First-principles data

amorphous In-Ga oxide (In:Ga = 1:2), Ga atom (bonded to 4 O; 3.59 Å from the defect) at an O vacancy (charge +2; the missing O was bonded to 1 In and 2 Ga; nearest metals In at 2.4 Å, Ga at 2.5 Å, Ga at 2.6 Å, Ga at 2.8 Å and Ga at 3.2 Å) by HSE06 on r²SCAN geometries (remark: such values missed their lab check; a learned potential made the glass; includes a lasting rearrangement of the glass) -> ⁷¹Ga quadrupole coupling constant (C_Q) 19.3 MHz
TiF4* → TiF3* + F* on H-precovered, Al-terminated Al3Ti(110) (17.1 H/nm²), slab cell with a surface area of 1.4 nm² by harmonic transition-state theory on r²SCAN+rVV10//rev-vdW-DF2 (remark: the same calculation in rev-vdW-DF2 missed its lab check on clean surfaces' barriers; the layer rearranges into a higher form than its reference, and a lower one may exist; the search may have missed a lower arrangement of the layer; may be too fast, as any rise to the separated fragments isn't counted) -> log10 of the forward rate constant in s⁻¹ at 200 °C 10.3, log10 of the forward rate constant in s⁻¹ at 300 °C 10.4, log10 of the forward rate constant in s⁻¹ at 400 °C 10.5, log10 of the reactive sticking coefficient at 300 °C, neglecting site blocking by the layer 0.0
(111) face of bare rhodium, ordered monolayer of the carboxylic acid C12H24O3 (R-COOH → RCOO* + ½ H2, R = 11-hydroxyundecyl), 4.6 molecules per square nanometre, with 2 in the computational cell by rev-vdW-DF2 (remark: this kind of calculation missed its lab check) -> monolayer thickness (top atom of the uncoated surface to top atom of the molecules, excluding H) 14.7 angstrom
diamond(111) with one H on each top C atom, etch step (*C)3CH + H2O(g) → (*C)2CH(OH) + *CH (H2O breaking the C-C back bond), A_cell = 0.88 nm² by r²SCAN+rVV10 -> r(C–O) (newly formed bond, product) 1.42 angstrom, r(C–H) (newly formed bond, product) 1.03 angstrom
(0001)-oriented wurtzite Al0.67Sc0.33N between short-circuited titanium-terminated TiN(111) electrodes, 8 cation planes thick, ordered alloy with zigzag chains of the rarer cation, rock-salt TiN strained to fit the film, single domain, with 1/3 F added for each outermost cation at its top interface by TASK on r²SCAN+rVV10 geometries (remark: not checked against measurements; the electrode is strained by up to 5.6%; an interface reacted; a band edge is near the Fermi level in r2SCAN+rVV10, so carriers may spill into the film) -> shift in the average of the top and bottom electron barriers on switching the polarization from down to up -0.15 eV
CH3C(CH2)NCHCHNC(CH3)CH3* → CH3C(CH3)NCHCHN* + CH3CCH2* on Al-terminated NiAl(100) by r²SCAN+rVV10//rev-vdW-DF2 (remark: not checked against measurements) -> reaction energy at infinite separation of the adsorbed species -0.02 eV
intermediate of water-mediated Ge-Si bond cleavage in Ge(SiH3)(OH)2-SiH3 (SiGe cluster model) in aqueous solution, 6 further explicit waters, in pure water, direct path with no adduct; at this point: with the bond broken and a new group on the center by B3LYP-D4/C-PCM -> internuclear distance of the scissile Ge–Si bond to the leaving group 4.216 angstrom
bixbyite In2O3 (Ia-3), Sn on In's site next to Zn on In's site, charge +1, spin 1/2, on the In site with 6 O at a mean 2.19 Å and the In site with 6 O at a mean 2.19 Å, about C1 symmetry, nucleus: O with 4 In at 2.15 to 2.29 Å, 2.66 Å from the atom with the most spin by DD-PBE0 on HSE06 geometries (remark: a lower, rearranged state exists) -> a_iso(¹⁷O) -11.8 MHz, anisotropic ¹⁷O hyperfine coupling constant b (A∥ = a + 2b) -15.9 MHz, quadrupolar coupling constant χ of oxygen-17 -1.27 MHz, Voronoi spin population of the atom 0.090 electrons
gaseous CH3C(CH2)CH3, 10 Pa in 100 Pa N2 by unimolecular rate theory on PBE0-D3(BJ) (remark: the same calculation in ωB97M-V missed its lab check on main-group rates; faster routes may be missing) -> log10 of the upper-bound overall first-order rate of one-step unimolecular decomposition in s⁻¹ at 100 °C -32.6, log10 of the upper-bound overall first-order rate of one-step unimolecular decomposition in s⁻¹ at 200 °C -22.1, log10 of the upper-bound overall first-order rate of one-step unimolecular decomposition in s⁻¹ at 300 °C -15.3, log10 of the upper-bound overall first-order rate of one-step unimolecular decomposition in s⁻¹ at 400 °C -10.4
cubic GaAl3P4 (P-43m, no. 215), manganese interstitial, ordered alloy by HSE06 (remark: a lower state may be missing; this method missed its lab check on levels) -> zero-phonon line for hole capture in charge state +1 1.44 eV, relaxation energy E_rel (hole capture, initial charge +1) 0.15 eV, mean phonon energy of the q → q + 1 hole-capture transition with q = +1 43 meV, lower-bound Huang-Rhys factor for capture of a hole by the defect with charge +1 3.4, classical nonradiative hole-trapping barrier (defect charge +1 before capture) 2.86 eV, vertical emission energy for radiative hole capture by the +1 state 1.29 eV
N(CH3)2 loss from Al(CH2CHCH2)(N(CH3)2)* to give Al(CH2CHCH2)* + N(CH3)2* on Ni2Al3(10-11) (Al-terminated) by RPBE//rev-vdW-DF2 -> activation energy from the adsorbed reactant 0.77 eV
Mo(C6H6)2 surface species on tetragonal MoSi2(110) with Mo and Si in the outermost layer by detailed balance with unit sticking on r²SCAN+rVV10//rev-vdW-DF2 (remark: the same calculation in rev-vdW-DF2 missed its lab check on binding energies) -> log10(kd/s⁻¹) for desorption at 200 °C 6.6, log10(kd/s⁻¹) for desorption at 300 °C 8.2, log10(kd/s⁻¹) for desorption at 400 °C 9.3
TiC (Fm-3m), dissolved Ga, rich limits set by the pure elements or spontaneous vacancies, ignoring other compounds by optB86b-vdW on r²SCAN geometries (remark: the same calculation in r2SCAN missed its lab check) -> activation energy for C-vacancy-mediated diffusion at equilibrium under Ti-rich conditions, referenced to the most stable site 2.64 eV, activation energy for C-vacancy-mediated diffusion at equilibrium under C-rich conditions, referenced to the most stable site 3.50 eV
β-Si3N4(0001) covered with NH2 (6.0 nm⁻²) and NH (6.0 nm⁻²), band of the rock of NH2 bonded to Si (2 modes per cell) at the reacting site before the step N-H* + SiMe3Cl → N-SiMe3* + HCl, 1.5 nm² per periodic cell by PBEsol (remark: not checked against measurements) -> IR intensity per cell from the dynamic dipole normal to the surface 1.4 km/mol
an extra Hf atom in amorphous Ru37Ta37N26, relaxed from the largest voids, mean over sites by RPBE on r²SCAN geometries (remark: the same calculation in r2SCAN missed its lab check; a learned potential made the glass; other atoms move most in some hops; single hops understate the barrier to diffusion) -> lowest single-hop migration barrier 1.94 eV, solution energy at the easiest hop's saddle against bulk Hf 1.26 eV
W on Hf's site near the interface of monoclinic HfO2(001) on amorphous SiO2, in monoclinic HfO2, 1.1 Å from interface 2, at a 7-O coordinated site by HSE06 (remark: one site in one model; this method missed its lab check) -> isotropic HFCC (183W) of the atom with the largest spin population, charge state -1 -148.4 MHz
gaseous WO(OH)2F2 by ωB97X-D3(BJ) -> dipole moment μ 3.15 D
α-quartz germanium dioxide (P3_121, no. 152), nitrogen incorporated on the oxygen sublattice adjacent to hafnium incorporated on the germanium sublattice, net charge +1, spin quantum number 1, approx. C1 local symmetry by HSE06 (remark: such values missed their lab check; not corrected for spin contamination; values under 150 MHz may be the supercell's) -> DSS 52508 MHz, unsigned ZFS E value (electron spin dipolar term only) 22 MHz
θ-Al2O3 (C2/m), interstitial Zn, in the lowest form on its migration path by HSE06 (remark: a rival form or path lies close; not checked against measurements) -> minimum principal component of the elastic dipole tensor for q = 0 (positive = expansive) 15.6 eV, middle principal value of the elastic dipole tensor Pij at q = 0 (positive = expands the crystal) 21.4 eV, elastic dipole tensor, max. principal value (q = 0, > 0 for expansion) 27.7 eV
indium gallium oxide (amorphous, 1 In per 1 Ga), In atom (bonded to 5 O at 2.04 to 2.26 Å) (the higher in coupling of 2 such), no defects, quench #6 by LAK on r²SCAN geometries (remark: such values missed their lab check, which had only other elements; a learned potential made the glass; the sign means little, as η is near 1) -> C_Q(¹¹⁵In) 214 MHz
Te_S–V_S complex with both defects in the same S plane of free-standing monolayer 2H-MoS2 by dielectric-dependent range-separated hybrid r²SCAN (remark: such values missed their lab check) -> acceptor level (0/−) above Ev 2.04 eV, acceptor level (0/−) below Ec 0.72 eV, (0/-1) charge transition level relative to the vacuum level -4.62 eV
a free-standing (001) film of 2 cation layers cut from tetragonal (P42/nmc) Hf0.5Zr0.5O2, indexed on a 3.6 × 3.6 × 5.2 Å cell, Hf and Zr in alternate planes, with 2 H2O taken up on each face per 26 Å² cell by HSE06 on r²SCAN+rVV10 geometries (remark: not checked against measurements; it may have no barrier to the lower form; only metastable) -> E − E_ref (ref.: bulk monoclinic P21/c with isolated H2O at 0 K) 230.0 meV per cation
single C adatom on clean RuO2(110) by rev-vdW-DF2 (remark: the adatom is metastable, as it's lower once it enters or rearranges the surface) -> minimum adatom–O distance in the ground-state adsorption geometry 1.29 angstrom, had at the global-minimum site (zero at the clean surface's outermost atom) 0.02 angstrom, Bader charge at the lowest-energy site 0.96 e, absolute Hirshfeld spin moment of the adatom at its most stable site 0.00 μ_B
single Sn atom adsorbed on clean WC(0001) with W as the outermost layer by rev-vdW-DF2 (remark: the same calculation in r2SCAN+rVV10 missed its lab check on barriers) -> Ea for hopping along the fast-diffusion direction 0.260 eV